Simulation summary

formula  space group  system  functional  result
Be2 Ge1  Fm-3m  -  DFT-PBEsol  computed electronic band gap 0.00 eV
copper  -  (001) biaxial strain, ε∥ = -2.25%, ε⊥ = 0  DFT-r2SCAN  resistivity–mean free path product in the basal plane 6.376 10⁻¹⁶ Ω m²; ρλ product along [001] 6.313 10⁻¹⁶ Ω m²; strain energy per atom 13.51 meV atom⁻¹; half-trace of the in-plane stress tensor (compression negative) -8.960 GPa